First-principles data

Crystal  Case  Theory  Remark  E_B(Ti 2p3/2) (adsorbate-free surface E_vac = 0, calibrated to one experimental line) [eV]
hydroxyl-covered anatase TiO2(001) with a terminal OH density of 4.7 × 10¹⁴ cm⁻²  surface Ti atom (bonded to 6 O; 1.5 Å below the adsorbate-free surface's top heavy atom) beside intact adsorbed EtCOOH, areal coverage of 0.78 per square nanometer  r²SCAN ΔSCF on r²SCAN+rVV10 geometries  the real surface's full reconstruction is left out; its calibration, in a metal, may not carry over; less sure for a transition metal in a compound  463.08